Calculated properties

Q: What does r2SCAN+rVV10 give for the reaction O-Ta(OEt)4* + H2O → O-Ta(OH)(OEt)3* + EtOH (co-reactant's ligand exchange; following O-H* + Ta(OEt)5 → O-Ta(OEt)4* + EtOH; the grafted Ta is bonded to one O and one OH of the surface) on SiO2(101) (α-cristobalite, 4.9 single silanols/nm²) (computational cell spanning 1.63 nm^2) (remark: charges from the smooth valence density)?
A: The transition-state Bader charge of the reacting tantalum atom is 2.97 e.